DFT results

With r2SCAN+rVV10, we obtain for Sn₂GeS₄ [Cm, no. 8] a minimum Ge–S interatomic distance of 2.19 Å and a minimum Sn–S interatomic distance of 2.68 Å.
Calculations on BaSrCuGeSi₂ [Fmmm, no. 69] with r²SCAN yield a (ρλ)_max (worst transport axis) of 214 ×10⁻¹⁶ Ω m².
With r²SCAN, we obtain for Ba₂LaPd₉ [R-3m, no. 166] a C11 of 156 GPa, a C12 of 97.9 GPa, a C13 of 67.3 GPa, a C33 of 152 GPa, a C44 of 29.4 GPa and a C14 of 5.1 GPa.
Calculations on La₂CuIn₈ [P4/mmm, no. 123] with r²SCAN yield an EFG tensor eigenvalue Vzz for La of 0.84 ×10²¹ V/m², an EFG asymmetry parameter η at the La site of 0.00, a La quadrupolar coupling magnitude of 4.19 MHz, a highest La NQR frequency of 0.898 MHz, an EFG tensor eigenvalue Vzz for Cu of -0.54 ×10²¹ V/m² and an EFG asymmetry parameter η at the Cu site of 0.00.